DFT results

rVV10 predicts that ScInO2ClBr in Pmm2 has a frequency of the highest optical mode at Γ in the computed cell of 584.5 cm⁻¹ and an excess enthalpy over a mechanical mixture of Pmm2 Sc₂O₂ClBr and Pmm2 In₂O₂ClBr of 39.46 meV per atom.